First-principles data

| crystal | case | functional | remark | result |
|---|---|---|---|---|
| fluorinated (-111) facet of m-ZrO2 carrying 18.0 F per square nanometre | etch step *ZrF5 + *O + HF(g) + H2O(g) → *ZrF5-F + *O-H + H2O(g) (HF splitting its H-F bond over ZrF5 and O, with H2O as the proton's relay), cell area 1.33 nm² | r2SCAN+rVV10 | other bonds change too; the saddle covers only a later part of the step; the saddle may be that of another motion; the surface is metastable, as it has a lower form | Bader charge of the reacting Zr atom at the transition state 2.79 e; Bader charge of the reacting F atom at the transition state -0.67 e |
| α-cristobalite SiO2(101) with single silanols (one OH per surface Si) at 4.9 per nm² | reaction O-Zr(C5H5)(NMe2)2* + O3 → O-Zr(NMe2)2(C5H5O3)* (oxidant's insertion; following O-H* + ZrCp(NMe2)3 → O-Zr(C5H5)(NMe2)2* + HNMe2; the grafted Zr is bonded to one O of the surface), surface supercell of 1.63 nm² | r2SCAN+rVV10 | - | Bader charge of the reacting Zr atom at the transition state 2.34 e |